DFT results

compound  space group  case  theory  remark  calculated VBM–CBM gap [eV]  measured
monoclinic Ba2Bi2In2P (010) surface  C2/m, monoclinic  4.3 Å film  HISS  -  0.00  -
orthorhombic Fe2Mn5Ni3  Cmmm, orthorhombic  -  hybrid DFT (HSE06)  -  0.00  -
monoclinic F8SiSr2 (001) surface  C2/m, monoclinic  13.1 Å film  hybrid DFT (HSE06)  -  7.25  -
orthorhombic CrLaS3 (001) surface  Pnma, orthorhombic  6.5 Å film  DFT (r2SCAN)  -  1.27  -
BeCd4SSe4  R3m  (11-20) surface, 6.2 Å film  hybrid DFT (HSE06)  -  2.54  -
LaNbPO  P4/nmm  (100) surface, 12.0 Å film  HISS  -  0.00  -
SC16 gallium arsenide (001) surface  -  3.5 Å film  DFT-PBEsol  -  1.65  bulk GaAs (F-43m): band gap 1.43 eV (bulk)
tetragonal Br2Cs (110) surface  I4/mmm, tetragonal  3.4 Å film  DFT-PBEsol  -  2.36  -
tetragonal ScZn2Zr (110) surface  P4/mmm, tetragonal  9.2 Å film  r²SCAN+SOC  -  0.00  -
Ca2ZnNSb  P21/m  -  WC  -  0.21  -
rhombohedral K2MoO8PbW  R3m, rhombohedral  -  GW (G₀W₀@r²SCAN)  doubtful: the step to a band edge, which was taken from another method's bands, may not hold here  5.37  -
monoclinic C4Hf3W  C2/m, monoclinic  -  hybrid DFT (HSE06)  -  0.00  -